Simulation summary

With PBE, we obtain for Pb3O2Se (space group I4/mmm) a computed band gap Eg of 0.00 eV.